Calculated properties

## Ge dangling bond (Ge_3≡Ge•) with added Cl near the SiO2/Ge(001) interface, d_int = 1.0 Å (in Ge, from interface #2)
hybrid DFT (HSE06) results
remark: one site in one model; the site was built around H, so may be tight; a lower structure may be missing; not checked against measurements
passivation energy E_pass vs. molecular Cl2 (EF = Ev + Eg/2 of Ge, exothermic if negative): -1.41 eV
HCl passivation energy E_pass with 1/2 H2 evolved (EF = Ev + Eg/2 of Ge, exothermic if negative): -0.43 eV

## Ge dangling bond (Ge_3≡Ge•) with added Cl near the Al2O3/Ge(001) interface, 0.3 Å beneath the top (001) surface of Ge in contact with Al2O3, interface 1
hybrid DFT (HSE06) results
remark: one site in one model; includes a wider rearrangement of the stack; the site was built around H, so may be tight; a lower structure may be missing; the passivant also bonds to other atoms; not checked against measurements
passivation energy E_pass vs. molecular Cl2 (EF = Ev + Eg/2 of Ge, exothermic if negative): 0.13 eV
HCl passivation energy E_pass with 1/2 H2 evolved (EF = Ev + Eg/2 of Ge, exothermic if negative): 1.11 eV

## (V_O + Cl) near the interface of polar-oriented GaN with overlying SiO2, a-SiO2/GaN(0001) Ga-face, interface 1, 0.7 Å into the a-SiO2
DFT (r2SCAN) results
remark: one site in one model; not checked against measurements
defect passivation energy with a reservoir of Cl2 molecules and a mid-gap Fermi level in GaN (negative for an exothermic reaction): -3.13 eV
reaction energy for defect + HCl → passivated defect + 1/2 H2 (negative if exothermic), Fermi level at midgap of GaN: -2.16 eV

## Si dangling-bond site (backing atoms Si, Si, O) with incorporated chlorine in the vicinity of the interface of Al2O3 with (001)-oriented Si, 0.6 Å beneath the top (001) surface of Si in contact with Al2O3, interface 1
DFT (r2SCAN) results
remark: one site in one model; the site was built around H, so may be tight; a lower structure may be missing; not checked against measurements
passivation energy E_pass vs. molecular Cl2 (EF = Ev + Eg/2 of Si, exothermic if negative): -2.31 eV
HCl passivation energy E_pass with 1/2 H2 evolved (EF = Ev + Eg/2 of Si, exothermic if negative): -1.34 eV